Computed values

According to ωB97M-V/SMD//B3LYP-D4, the aqueous cleavage of the Si-N bond of Si(NHSiH3)2F-NHSiH3 (a cluster model of silicon nitride) by NH2OH (by its O) (3 additional explicit water molecules, 1 M etchant, associative mechanism) (remark: this method missed its lab check) has an electronic energy of the reactant complex relative to the separated reactants of -31.3 kJ/mol, an electronic energy of the first transition state relative to the separated reactants (Si-O forms) of -16.8 kJ/mol, an electronic energy of the first intermediate relative to the separated reactants (adduct) of -50.2 kJ/mol, an electronic energy of the second transition state relative to the separated reactants (H transfer) of 4.2 kJ/mol, an electronic energy of the second intermediate relative to the separated reactants (adduct) of -42.5 kJ/mol and an electronic energy of the third intermediate relative to the separated reactants (adduct) of -47.7 kJ/mol.

According to r2SCAN+rVV10, the etch step (*N)2(*NH)SiF + H2O(g) → (*N)2SiF(OH)···*NH2 (H2O adding across the Si-N back bond (to *NH)) on (0001)-oriented β-Si3N4 capped with F and NH at respective areal densities of 6.0 and 6.0 per nm² (1.50 nm² supercell) has a change in the cell's outward dipole (at the transition state, from the surface before the step) of -0.02 e Å and a change in the cell's outward dipole (with the products adsorbed, from the surface before the step) of 0.05 e Å.

According to transition-state theory on CCSD(T)//PBE0-D3(BJ), the gas-phase reaction ZnMe(OMe) → ZnHMe + HCHO (remark: not checked against measurements) has a log10 of the high-pressure rate constant in s⁻¹ (200 °C) of -4.8, a log10 of the high-pressure rate constant in s⁻¹ (300 °C) of -1.7 and a log10 of the high-pressure rate constant in s⁻¹ (400 °C) of 0.5.

At the r2SCAN+rVV10 level, t-phase ZrO2 (P42/nmc) with 6.25% Lu (cation-site basis) and 1.56% compensating O vacancies (O-site basis) (epitaxial constraint: polar phase (111), biaxial strain 0%, orientation of lowest energy for this phase, 1 SQS, Zr30Lu2O63) shows a density of 6.306 g/cm³ and an effective polar phonon frequency of 226 cm-1.